* ordered Hf₀.₆Ti₀.₄Se₂ (C2/m, #12), 2D form, 2-layer slab: r²SCAN+D3(BJ)-ATM EA 5.4 eV
* hafnium(IV) telluride (R3̄m, #166), 2D form, 1-layer slab: HSE12 (remark: doubtful) EA 4.6 eV
* ordered NaNbSe₁.₅S₀.₅ (112̄0) surface (P3m1, #156), t_film = 7.0 Å: GGA-PBEsol EA 3.5 eV
* WMo4S4Se6 (Cm), sheet, 1 layer: DFT-LDA (remark: doubtful) EA 4.4 eV
* AgSe₂Y (112̄0) surface (P3̄m1, #164), t_film = 16.1 Å: HISS EA 3.4 eV
* Cd₂SeTe₂Zn (010) surface (Cm, #8), t_film = 6.6 Å: DFT-LDA EA 3.9 eV
* bismuth(III) telluride (Pnma, #62), 2D form, 2-layer slab: DFT-LDA EA 4.5 eV [expt.: Bi2Te3 (R-3m): electron affinity = 5.2 eV]
* K2CdSnS4 (C2), (100) surface, 14.2 Å film: HISS EA 3.4 eV
* SnTe₅ (100) surface (P2/m, #10), t_film = 5.5 Å: optB86b-vdW EA 5.6 eV
* SrMg2As2 (P-3m1), (11-20) surface, 13.2 Å film: DFT-LDA EA 3.3 eV
* strontium selenite (100) surface (P2₁/m, #11), t_film = 12.6 Å: r2SCAN meta-GGA EA 1.1 eV
* MgSe₂TeZn₂ (100) surface (Imm2, #44), t_film = 6.2 Å: DFT-LDA EA 3.7 eV
* SnInSbTe4 (R3m), sheet, 1 layer: DFT-LDA (remark: doubtful) EA 5.1 eV
* ordered ZnS₀.₂₅Se₀.₇₅ (010) surface (Cm, #8), t_film = 3.9 Å: GGA-PBEsol EA 3.3 eV
* AgAuK₂S₂ (010) surface (C2/m, #12), t_film = 9.5 Å: TASK EA 0.8 eV
* laurionite-type HIOSr (110) surface, t_film = 9.2 Å: HSE06 hybrid DFT EA 2.0 eV